DFT results

According to our DFT code (PBEsol), InSe: monolayer InSe with 1 Au and 2 O added, and 1 Se removed, structure 5000f8 has a total energy change from the initial state of -2.16 eV.
According to VASP (PBE, k-mesh), the neutral OV center in 3C-SiC under (+1.5, +1.5, −1)% strain has a zero-phonon line of 0.9342 eV, a total HR factor (S) of 0.979 and a Stark dipole (z component) of -1.14 D.
According to r2SCAN meta-GGA, Np2Ni3As4 (space group Pm) has an E_form of -0.8 eV atom⁻¹.
At the r2SCAN+rVV10 level, KLiO (space group Cmce, orthorhombic) shows a volume of 14 Å^3/atom.
According to r2SCAN meta-GGA, ThCoP (space group Pnma) has a volume of 18 Å^3/atom.
According to r2SCAN+rVV10, Sc2RePt (space group Fm-3m) has a total magnetic moment per atom of 0.0 μ_B/atom.
At the DFT code (rVV10) level, TON-framework SiO2 containing 10 –CH2– bridges shows an index of refraction (n) of 1.599, an ε(0) of 3.97 and a mass density (ρ) of 1.73 g/cc.
According to VASP (PBEsol with hybrid band edges), Si, doped with 10^20.2 cm⁻³ B, grown at 1100 °C has a decimal logarithm of the hole number density per cubic centimetre of 20.20, an acceptor binding energy of 0.0274 eV and a supersaturation Δμ of 0.234 eV.
According to r2SCAN+rVV10, Cs2CdS2 (space group I4/mmm, tetragonal) has a total magnetic moment per atom of 0.0 μ_B/atom.
At the VASP (PBE, k-mesh) level, OV⁰ in 3C-SiC with side Ge+Ge+Ge shows a zero-phonon line of 1.162 eV, a total HR factor (S) of 1.71 and a radiative decay time of 55.9 ns.
Measurements on CuAlTe2 (I-42d) find a band gap of 2.06 eV (approximate). According to HSE06 hybrid DFT, CuAlTe2 (space group Pmc21) has a calculated bandgap of 1.8 eV.
According to HSE06 momentum matrix elements and transition energies, Al12Ga20In4N36 containing mercury as an impurity has a Cn,rad of 0.478 10⁻¹³ cm³/s.